{"formula": "ScTaO4", "sg": "P-4m2", "case": "P = 3 GPa", "xc": "HSE06", "theoretical VBM–CBM gap [eV]": 4.08}
{"formula": "In2Mn2O7", "sg": "Fd-3m", "case": "no spin", "xc": "LDA+U", "energy relative to the FM-initialized state [meV per Mn atom]": 2785}
{"formula": "AuLi2F3", "sg": "I4/mmm", "xc": "PBE", "formation enthalpy [eV/atom]": -1.87}
{"formula": "Fe3Al", "sg": "Fm-3m", "case": "P = 10 GPa", "xc": "PBEsol", "net magnetic moment μ [μB/atom]": 1.34, "lab value": "Fe3Al (Fm-3m) at ambient pressure: saturation moment per atom 1.3 μB"}
{"formula": "Bi5SbSe4Te5", "sg": "Cm", "case": "+1.2% biaxial strain parallel to (001)", "xc": "PBE+D3(BJ)", "maximum first-shell Sb–neighbour separation r_max [Å]": 3.180, "lattice strain perpendicular to the (001) planes [%]": -1.353}
{"formula": "GaAl2PAs2", "sg": "P3m1", "case": "P = 3 GPa", "xc": "PBEsol", "lowest zone-centre optic mode frequency (negative when imaginary) [1/cm]": 57.03, "average high-frequency dielectric constant": 9.949}
{"formula": "LuAg2", "sg": "I4/mmm", "xc": "PBE", "formation enthalpy [eV/atom]": -0.32}
{"formula": "CrMnPAs", "sg": "P3m1", "xc": "PBEsol", "average volume per atom [Å³/atom]": 13.7}
{"formula": "B2 TiRu", "sg": "Pm-3m", "case": "+3% uniaxial strain along [001], other dimensions held", "xc": "PBEsol", "remark": "without LO-TO splitting", "ω_max(Γ) [1/cm]": 214}
{"formula": "CoPtCu", "sg": "P3m1", "xc": "optB88-vdW", "remark": "not the ground state", "formation enthalpy [eV/atom]": 0.05}
{"formula": "Tl2ClI", "sg": "R-3m", "xc": "LDA", "lowest zone-centre optic mode frequency (negative when imaginary) [1/cm]": 40.71}
{"formula": "Ba2H6CoO6", "sg": "P21/c", "xc": "PBE", "shortest center-to-vertex distance in the Co coordination polyhedron [Å]": 2.016, "maximum first-shell Co–neighbour separation r_max [Å]": 2.127}